Simulation summary

crystal  symmetry  theory  result
Cu2 Hg1 S2 Se1 Sn1 Te1  Cm, #8  r2SCAN meta-GGA  mean distance from Se to its 4 nearest neighbours 2.531 Å; mean distance from S to its 4 nearest neighbours 2.437 Å
ordered Sc2Se2.5S0.5  Fdd2, #43  GGA-PBEsol  mean distance from Se to its 4 nearest neighbours 2.678 Å